Calculations on C₁₉H₇BF₁₀O (space group P1̄, triclinic) with r²SCAN+rVV10 yield a mean net atomic charge of C from Bader analysis of 0.29 e, a mean net atomic charge of H from Bader analysis of 0.06 e, a mean net atomic charge of B from Bader analysis of 2.20 e, a mean net atomic charge of O from Bader analysis of -1.37 e and a mean net atomic charge of F from Bader analysis of -0.67 e.

With r²SCAN shifted to the HSE06 gap, we obtain for delafossite CuLaO₂ an absorption threshold for vertical transitions at α = 1 μm⁻¹ of 3.99 eV, a theoretical absorption onset energy minus bandgap of 0.12 eV, an absorption threshold for vertical transitions at α = 10 μm⁻¹ of 4.20 eV, an α_dir(589 nm) of 0.00 per μm and a theoretical maximum power conversion efficiency of a 0.5 μm thick solar cell from direct absorption of 0.0 %.

With r2SCAN meta-GGA, we obtain for zirconium chromium arsenide (ZrCrAs) (space group P6̄2m, hexagonal) a reflectance at 450 nm of 51 %, a reflectance at 550 nm of 53 %, a reflectance at 633 nm of 51 % and a reflectance at 650 nm of 50 %.

With r2SCAN meta-GGA, we obtain for platinum rhodium telluride (PtRhTe₂) (space group Amm2, orthorhombic) a number of electrons in occupied 5d states per Pt atom of 9.0, a Pt 5d-band center vs. EF (occupied states) of -3.51 eV, a number of electrons in occupied 4d states per Rh atom of 8.4, a Rh 4d-band center vs. EF (occupied states) of -2.23 eV, a number of electrons in occupied 5s states per Te atom of 1.8 and a Te 5s-band center vs. EF (occupied states) of -12.14 eV.

With r2SCAN meta-GGA, we obtain for calcium platinum arsenide (Ca₂Pt₂As) (space group Immm, orthorhombic) a reflectance at 450 nm of 36 %, a reflectance at 550 nm of 50 %, a reflectance at 633 nm of 56 % and a reflectance at 650 nm of 57 %.

With r2SCAN meta-GGA, we obtain for alpha-hafnium diantimonide a CIELAB lightness of 77, a color coordinate a* of 1, a CIELAB b* of 0.00 and a CIE 1976 a,b chroma of 1.

With r2SCAN meta-GGA, we obtain for Co₂NiAl₉ intermetallic (space group Immm, orthorhombic) a formation energy from the elements of -0.37 eV atom⁻¹.

With r2SCAN meta-GGA, we obtain for potassium copper oxide (K₃CuO₂) (space group P4₁2₁2, tetragonal) a conduction-band effective mass of 0.67 m₀.

Calculations on Ac3Ga5SiO14 (space group P3) with r2SCAN meta-GGA yield a V/N of 13.4 Å³ per atom.

Calculations on SrAu2Sn (space group Pnma) with r2SCAN meta-GGA yield a reflectance at 450 nm of 54 %, a reflectance at 550 nm of 58 %, a reflectance at 633 nm of 60 % and a reflectance at 650 nm of 61 %.

With r²SCAN+rVV10, we obtain for barium bismuth sulfide (Ba₈Bi₅S) (space group I4̄, tetragonal) a plasma frequency ωp of 1.32 eV, a square root of the mean-square Fermi velocity of 2.08 ×10⁵ m/s, a ρ·λ of 64.1 ×10⁻¹⁶ Ω m², a minimum plasma frequency of 1.32 eV, an ωp,max of 1.33 eV and a best-axis ρλ of 63.8 ×10⁻¹⁶ Ω m².

With r²SCAN+rVV10, we obtain for Na(H2SO4)3(HSO4) (space group P1) a mean Bader atomic volume of sodium of 7.9 Å³, a mean Bader atomic volume of hydrogen of 1.4 Å³, a mean Bader atomic volume of sulfur of 3.6 Å³ and a mean Bader atomic volume of oxygen of 16.9 Å³.

Calculations on NiLaSiN (space group P4/nmm, tetragonal) with r2SCAN meta-GGA yield a formation energy from the elements of -1.20 eV atom⁻¹.

With r2SCAN meta-GGA, we obtain for ScCr2HfS6 (space group R3) a Vzz(Sc) of -0.05 ×10²¹ V/m², a η of the EFG at Sc of 0.00, a magnitude of the Sc quadrupole coupling constant of 0.292 MHz, a highest nuclear quadrupole resonance frequency of scandium of 0.062 MHz, a Vzz(Hf) of -0.51 ×10²¹ V/m² and a η of the EFG at Hf of 0.00.

Calculations on PbBaP₂O₇ (space group Pnma, orthorhombic) with r2SCAN meta-GGA yield a splitting of the top two valence bands of 0.00 eV.

Calculations on cesium potassium zinc fluoride (CsK₂ZnF₆) (space group P2₁/c, monoclinic) with HSE06 hybrid DFT yield a highest Zn on-site moment magnitude within atom-centered spheres of 0.31 Bohr magnetons and a highest F on-site moment magnitude within atom-centered spheres of 0.17 Bohr magnetons.